DFT results

r2SCAN+rVV10 run on initially bare Al(110), after adsorbing 8.9 Br per nm², 0.90 nm² cell (remark: a rebuilt layer, which a real surface needn't reach) finished: mean Bader charge on the unmodified surface, lifted Al bonded to 4 added Br = -0.07 e, mean Bader charge of lifted surface Al bonded to 4 Br from the added atoms, after modification = 2.37 e
r2SCAN+rVV10 run on hydroxylated α-Al2O3(0001) with 15.3 bridging OH/nm², after substitution of 5.1 OH/nm² by Cl, 1.37 nm² cell (remark: a rebuilt layer, which a real surface needn't reach) finished: mean Bader charge on the unmodified surface, lifted Al bonded to 2 added Cl = 2.60 e, mean Bader charge of lifted surface Al bonded to 2 Cl from the added atoms, after modification = 2.53 e
r2SCAN+rVV10 run on initially clean bixbyite In2O3(111) after adsorption of 10.1 HCl/nm², 1.78 nm² cell (remark: a rebuilt layer, which a real surface needn't reach) finished: mean Bader charge before modification of surface In bonded to 1 Cl of the added atoms = 1.91 e, final-state mean Bader charge of surface indium bonded to 1 added Cl = 1.95 e, mean In–O back-bond length before modification, for back bonds that stay intact, surface In bonded to 1 of the added Cl = 2.163 Å, avg. In-O back bond length, modified surface, intact bonds, surface In with 1 added Cl = 2.196 Å
r2SCAN+rVV10 run on initially clean Cu(110) after adsorption of 11.2 I atoms per nm², 0.72 nm² cell (remark: a rebuilt layer, which a real surface needn't reach) finished: mean Bader charge before modification of surface Cu bonded to 1 I of the added atoms = -0.01 e, final-state mean Bader charge of surface copper bonded to 1 added I = 0.08 e, mean interatomic distance, prior to modification, along the Cu–Cu back bonds that stay intact, for surface Cu binding 1 added I = 2.512 Å, mean bond distance from surface Cu carrying 1 added I to its back-bonded Cu neighbours, intact bonds, after modification = 2.512 Å
r2SCAN+rVV10 run on fully dehydroxylated, siloxane-bridged α-quartz SiO2(0001) following uptake of 3.5 HCl/nm² on the clean surface, 1.44 nm² cell (remark: a rebuilt layer, which a real surface needn't reach) finished: mean Bader charge on the unmodified surface, lifted O bonded to 1 added H = -1.67 e, mean Bader charge of lifted surface O bonded to 1 H from the added atoms, after modification = -1.43 e, mean intact O–Si back-bond length prior to modification for a raised surface O atom that binds 1 added H = 1.608 Å, mean intact O–Si back-bond length after modification for a raised surface O atom bound to 1 added H = 1.609 Å
r2SCAN+rVV10 run on initially clean AlN(10-10) with 4.3 adsorbed HF molecules per nm², 0.93 nm² cell finished: mean Bader charge before modification of surface Al bonded to 1 F of the added atoms = 2.43 e, final-state mean Bader charge of surface aluminum bonded to 1 added F = 2.54 e, mean Al–N back-bond length before modification, for back bonds that stay intact, surface Al bonded to 1 of the added F = 1.810 Å, avg. Al-N back bond length, modified surface, intact bonds, surface Al with 1 added F = 1.884 Å
r2SCAN+rVV10 run on O/NiAl(110) with 17.3 O atoms nm⁻² adsorbed on the originally clean surface, 0.92 nm² cell (remark: a rebuilt layer, which a real surface needn't reach; r2SCAN+rVV10's magnetism here may be an artefact) finished: mean Bader charge before modification of surface Al bonded to 3 O of the added atoms = 1.51 e, final-state mean Bader charge of surface aluminum bonded to 3 added O = 2.40 e, mean Al–Ni back-bond length before modification, for back bonds that stay intact, surface Al bonded to 3 of the added O = 2.533 Å, avg. Al-Ni back bond length, modified surface, intact bonds, surface Al with 3 added O = 2.697 Å
r2SCAN+rVV10 run on reconstruction of the clean β-phase Ga2O3 (010) face, after HCl adsorption (5.1 molecules nm⁻²), 1.37 nm² cell (remark: a rebuilt layer, which a real surface needn't reach) finished: mean Bader charge before modification of surface Ga bonded to 1 Cl of the added atoms = 1.93 e, final-state mean Bader charge of surface gallium bonded to 1 added Cl = 1.91 e, mean Ga–O back-bond length before modification, for back bonds that stay intact, surface Ga bonded to 1 of the added Cl = 1.978 Å, avg. Ga-O back bond length, modified surface, intact bonds, surface Ga with 1 added Cl = 1.917 Å
r2SCAN+rVV10 run on initially bare monoclinic HfO2 (-111) surface at a HF coverage of 10.7 nm⁻², 1.31 nm² cell (remark: a rebuilt layer, which a real surface needn't reach) finished: mean Bader charge on the unmodified surface, lifted O bonded to 2 added H = -1.33 e, mean Bader charge of lifted surface O bonded to 2 H from the added atoms, after modification = -1.22 e, mean intact O–Hf back-bond length prior to modification for a raised surface O atom that binds 2 added H = 1.989 Å, mean intact O–Hf back-bond length after modification for a raised surface O atom bound to 2 added H = 2.282 Å
r2SCAN+rVV10 run on initially clean rutile TiO2(110) with 3.5 adsorbed HF molecules per nm², 1.15 nm² cell (remark: a rebuilt layer, which a real surface needn't reach; sensitive to the slab's thickness) finished: mean Bader charge before modification of surface O bonded to 2 H of the added atoms = -1.04 e, final-state mean Bader charge of surface oxygen bonded to 2 added H = -1.20 e
r2SCAN+rVV10 run on initially bare diamond(100), with symmetric dimers (2×1), after adsorbing 4.0 H per nm², 1.01 nm² cell (remark: r2SCAN+rVV10's magnetism here may be an artefact) finished: mean Bader charge before modification of surface C bonded to 1 H of the added atoms = -0.04 e, final-state mean Bader charge of surface carbon bonded to 1 added H = 0.03 e, mean interatomic distance, prior to modification, along the C–C back bonds that stay intact, for surface C binding 1 added H = 1.469 Å, mean bond distance from surface C carrying 1 added H to its back-bonded C neighbours, intact bonds, after modification = 1.559 Å
r2SCAN+rVV10 run on restructured a-InGaZnO4 with OH groups after adsorption of 6.9 HCl molecules per nm², 1.16 nm² cell (remark: a rebuilt layer, which a real surface needn't reach; one patch of a glass that a learned potential made) finished: mean Bader charge before modification of surface In bonded to 1 Cl of the added atoms = 1.98 e, final-state mean Bader charge of surface indium bonded to 1 added Cl = 1.95 e, mean In–O back-bond length before modification, for back bonds that stay intact, surface In bonded to 1 of the added Cl = 2.182 Å, avg. In-O back bond length, modified surface, intact bonds, surface In with 1 added Cl = 2.193 Å